Computed values

r²SCAN+U and HSE06 run on C-type FeP3O9 finished: strongest infrared line wavenumber = 1053 cm⁻¹, intensity of the strongest IR band = 1364 km/mol, IR intensity summed over all modes = 13007 km/mol, max. polar LO freq. = 1329 cm⁻¹
r²SCAN+U and HSE06 run on Ca4Al3CrSiBO14 (P1) (remark: signs depend on the cell's orientation) finished: piezoelectric coefficient e31 = -0.24 C/m², piezoelectric coefficient e32 = 0.24 C/m², piezoelectric coefficient e33 = -0.25 C/m², piezoelectric coefficient e34 = 0.13 C/m², piezoelectric coefficient e35 = -0.19 C/m², piezoelectric coefficient e36 = 0.29 C/m²
DFT (r2SCAN) run on In3AlP4 (P-43m), at 600 K finished: median heat-carrier MFP = 170 nm, median speed of heat-carrying phonons = 2.5 km/s, median heat-carrier lifetime = 71 ps
DFT (r2SCAN) run on CuTi2O2(PO4)2 (P21/c), at 300 K finished: median heat-carrier MFP = 14 nm, median speed of heat-carrying phonons = 3.2 km/s, median heat-carrier lifetime = 4.4 ps
r²SCAN + spin-orbit coupling run on MoAl3 (C2/m) (remark: The undoped crystal's own electrons and holes change the coefficient by 10 μV/K or more up to 10²⁰ per cm³ at 300 K, up to 10²¹ at 600 K and up to 10²¹ at 900 K, and the second set's often at heavier doping and lower temperature too. Those values, of which some even have their sign reversed, hang on the overlap, and on giving electrons and holes the same relaxation time. HSE06 gives these bands a gap of 0.09 eV) finished: undoped conductivity-to-relaxation-time ratio in the third most conductive principal direction at room temperature = 1.8 ×10¹⁸ per Ω m s, undoped conductivity-to-relaxation-time ratio in the third most conductive principal direction at 600 K = 3.5 ×10¹⁸ per Ω m s, undoped conductivity-to-relaxation-time ratio in the third most conductive principal direction at 900 K = 6.2 ×10¹⁸ per Ω m s
r²SCAN+U+rVV10 run on FeC4O4·2H2O (R-3) finished: rms displacement of O along c at 298 K = 0.147 angstrom, square root of the mean-square displacement (MSD) of O along an axis normal to c at 298 K = 0.157 angstrom
r²SCAN + spin-orbit coupling run on YHSe (P-6m2), hole carriers finished: 600 K Seebeck coefficient when doped to 1e+18 carriers per cubic centimeter = 440 μV K⁻¹, 600 K Seebeck coefficient when doped to 1e+19 carriers per cubic centimeter = 247 μV K⁻¹, 600 K Seebeck coefficient when doped to 1e+20 carriers per cubic centimeter = 93 μV K⁻¹
HSE06 + spin-orbit coupling run on BiAsSe3 (P2_1/m), hole carriers finished: 300 K Seebeck coefficient when doped to 1e+18 carriers per cubic centimeter = 541 μV K⁻¹, 300 K Seebeck coefficient when doped to 1e+19 carriers per cubic centimeter = 345 μV K⁻¹, 300 K Seebeck coefficient when doped to 1e+20 carriers per cubic centimeter = 163 μV K⁻¹, 300 K Seebeck coefficient when doped to 1e+21 carriers per cubic centimeter = 50 μV K⁻¹